Q: What does PBE give for Y2Zr2Te5 (space group P-3m1) (wavelength: 800, thickness: 10)?
A: The CIELAB chroma C*ab is 6, the solar absorption efficiency of a flat surface is 55 %, the visible light transmission (VLT) at 10 nm film thickness is 42 %, the width of the energy window where the principal components of Re ε differ in sign is 0.14 eV and the reflectance difference between polarizations at 800 nm is 2 points.

Task: estimate the r2SCAN result for Ti2TlC MAX phase (wavelength: 633, thickness: 10).
Answer: CIELAB chroma C*ab 7, solar absorption efficiency of a flat surface 46 %, visible light transmission (VLT) at 10 nm film thickness 22 %, width of the energy window where the principal components of Re ε differ in sign 0.00 eV and reflectance difference between polarizations at 633 nm 0 points

Task: estimate the r²SCAN+rVV10 result for TlInTe (space group P-3m1) (wavelength: 633, thickness: 10).
Answer: CIELAB chroma C*ab 5, solar absorption efficiency of a flat surface 47 %, visible light transmittance of a 10 nm thick film 12 % and width of the energy window where the principal components of Re ε differ in sign 0.00 eV

Task: estimate the PBE result for ZrAsS (space group P4/nmm) (wavelength: 633, thickness: 10).
Answer: CIELAB chroma C*ab 1, solar absorption efficiency of a flat surface 48 %, visible light transmittance of a 10 nm thick film 32 % and width of the energy window where the principal components of Re ε differ in sign 0.58 eV

Q: What does PBEsol give for CaCdPb2 (space group P4/mmm) (wavelength: 633, thickness: 10)?
A: The CIELAB chroma C*ab is 1, the solar absorption efficiency of a flat surface is 24 %, the visible light transmission (VLT) at 10 nm film thickness is 26 %, the width of the energy window where the principal components of Re ε differ in sign is 0.00 eV and the reflectance difference between polarizations at 633 nm is 6 points.

Q: What does r²SCAN+rVV10 give for Y2SeI2 (space group P-3m1) (wavelength: 440, thickness: 10)?
A: The CIELAB chroma C*ab is 12, the solar absorption efficiency of a flat surface is 55 %, the visible light transmission (VLT) at 10 nm film thickness is 54 %, the width of the energy window where the principal components of Re ε differ in sign is 1.09 eV and the reflectance difference between polarizations at 440 nm is 47 points.

Q: What does PBEsol give for SrZn2 (space group P6/mmm) (wavelength: 633, thickness: 10)?
A: The CIELAB chroma C*ab is 9, the solar absorption efficiency of a flat surface is 28 %, the visible light transmission (VLT) at 10 nm film thickness is 50 %, the width of the energy window where the principal components of Re ε differ in sign is 0.00 eV and the reflectance difference between polarizations at 633 nm is 43 points.

Task: estimate the r²SCAN+rVV10 result for CdSb7As (space group Cm) (wavelength: 633, thickness: 10).
Answer: CIELAB chroma C*ab 5, solar absorption efficiency of a flat surface 34 %, visible light transmission (VLT) at 10 nm film thickness 10 %, width of the energy window where the principal components of Re ε differ in sign 0.00 eV, reflectance difference between polarizations at 633 nm 11 points and volume-normalized absorption cross-section of a small spherical particle in water, averaged over λ = 400–700 nm 7.3 μm² per μm³